Calculated properties

With HSE, we obtain for lithium terbium molybdenum oxide (LiTbMo₂O₈) (C2) (remark: 4f levels left out) a calculated minimum direct band gap of 4.63 eV.
Calculations on Ba₄SbAsO (I4mm) with HSE yield a calculated minimum direct band gap of 1.20 eV.
Experimentally, CdO (Fm-3m) has a smallest direct gap of 2.28 eV and a density of 8150 kg/m³, or 8.15 g/cm³ (cubic, 298 K). Calculations on CdO (Fm-3m) with HSE yield a calculated minimum direct band gap of 2.27 eV, a theoretical density of 8.18 g/cm³ and a decomposition energy (negative if stable) of -302 meV/atom.
Calculations on CaFe2O4-type BaLa₂O₄ with HSE yield a calculated minimum direct band gap of 4.66 eV, a theoretical density of 6.36 g/cm³ and a decomposition energy (negative if stable) of 3 meV/atom.